| crystal | space group | case | method | result |
|---|---|---|---|---|
| tetragonal UFe2P2 | P4/nmm | - | MACE-MPA-0 (machine-learned potential) | elastic constant C44 76.58 GPa; ν_VRH 0.318; vL (polycrystal) 5.139 km/s; polycrystalline transverse sound velocity 2.655 km/s; ΘD (elastic) 372.5 K |
| triclinic C18H12N2S2 | P-1 | under 8 GPa | r2SCAN+D3(BJ)-ATM | volume per atom 8.1 Å³/atom |